First-principles data

At the r²SCAN level, Al$_8$Mo$_{11}$ReN$_{24}$ [Pmm2] shows a net spin moment of 0.00 Bohr magnetons per atom.

At the r2SCAN+rVV10 level, CsHf8Sb4Te8 [P-6m2] shows a formation energy from the elements of -0.85 eV/atom.

According to r²SCAN, LiZnAlTeO$_6$ [Pna2$_1$] has a shear modulus of 44 GPa and a tensile modulus of 120 GPa.

According to r²SCAN, ThMnCo$_4$ [F-43m] has a net spin moment of 1.54 Bohr magnetons per atom.